{"compound": "hydroxylated m-ZrO2(-111) slab with 4.5 bridge-bonded OH per nm² of surface", "system": "surface Zr atom (bonded to 6 O, and to I of the adsorbate; 1.7 Å below the adsorbate-free surface's top heavy atom) beside reacted HI (split into I (on Zr) and H (on O)), coverage = 0.75/nm2", "method": "PBEsol ΔSCF on r²SCAN+rVV10 geometries", "remark": "its lab check passed, but had no case like this; its calibration, in a metal, may not carry over; other products may be lower; less sure for a transition metal in a compound", "Zr 3d5/2 core-level binding energy (CLBE, from the surface's pre-adsorption vacuum level, aligned to one measured peak) [eV]": 185.82}